Computed values

NaFeO2 (R32) / r2SCAN / calculated band gap: 2.2 eV
Cu2V6O15 (C2/m), double counting: fixed, bands: pbesol, kelvin: 600 / PBEsol+DMFT at 600 K with a fixed double counting, paramagnetic / paramagnet's gap by DMFT: 0.0 eV / mass enhancement by DMFT: 1.58 / electronic heat capacity coefficient γ by DMFT, per formula unit: 32.9 mJ/(mol K²) / paramagnet's largest lasting local moment along one axis by DMFT: 0.39 μB / largest instantaneous local moment along one axis by DMFT: 1.57 μB
BaMn3S4 (P3121) / HSE06 / volume: 25 Å³/atom
NiCuSi2 (P-3m1) / r2SCAN / formation energy: -0.2 eV/atom
Eu2Y2Se5 (C2/m) / r2SCAN / volume: 30 Å³/atom
CaSc2O4 (C2/m) / r2SCAN / bulk modulus: 143 GPa
BaYNiO4 (P4/mmm) / r²SCAN+U / density: 5.55 g/cm³ / energy above competing phases: 178 meV/atom
Y3CuAs2O2 (P2_1/m) / r²SCAN+rVV10 / volume: 18 Å³/atom
K5Ti2F13 (Cm) / r2SCAN / bulk modulus: 19 GPa
SrRuO3(O2) (C2/m) / r2SCAN / density: 4.31 g/cm³ / energy above competing phases: 102 meV/atom / cohesive energy: 4.64 eV/atom
C26H26O2N10S14 (010) (P-1) / r²SCAN+rVV10 / work function: 4.0 eV
Mg5O3 (R-3m) / r2SCAN / energy above competing phases: 130 meV/atom / states at Fermi level: 0.14 per eV per atom
ReCoCu2AuGe (P4/nmm) / r2SCAN / formation energy: 0.1 eV/atom
VWB2 (110) (I4_1md) / r2SCAN / surface energy: 3.2 J/m2
Sc3AsO6 (P-1) / r²SCAN+rVV10 / density: 3.89 g/cm³ / energy above competing phases: 135 meV/atom / cohesive energy: 6.41 eV/atom
HfFe4Al8 (I4/mmm) / r2SCAN / volume: 14 Å³/atom